* tetragonal Mg3NiO4 (magnesium nickel oxide) (space group P4/mmm), temperature: 300, grain: 20: Boltzmann equation in PET-OMat, on a structure that the potential relaxed and DFT didn't isotropic average of the lattice thermal conductivity κ_l at 300 K from MLP-based BTE calculations 24.88 W/(m·K), MLIP-BTE lattice thermal conductivity κ_L in the best-conducting direction at 300 K 26.00 W/(m·K), Boltzmann-transport lattice thermal conductivity κ_l along the poorest-conducting direction at 300 K from a machine-learned force field 22.64 W/(m·K), ratio of largest to smallest principal lattice thermal conductivity at 300 K from the phonon Boltzmann equation with a machine-learnt potential 1.15, average lattice thermal conductivity without isotope scattering at 300 K from the Boltzmann transport equation with a machine-learned interatomic potential 26.10 W/(m·K), MLIP-predicted mean relative line width of the phonon modes at 300 K from the Peierls-Boltzmann equation 1.17 %
* rock-salt germanium monoselenide (space group Fm-3m): HSEsol magnetic moment per atom 0.00 μB per atom
* trigonal CuBe3AlO5 (copper beryllium aluminum oxide) (space group P3m1): r2SCAN+U magnetic moment per atom 0.00 μB per atom
* orthorhombic NbNi2Zn intermetallic (space group Pmmn): r2SCAN crystal density 8.87 g/cm³, energy above the convex hull of competing phases 35 meV per atom, atomisation energy per atom 4.53 eV atom⁻¹, N(E_F) 0.55 per eV per atom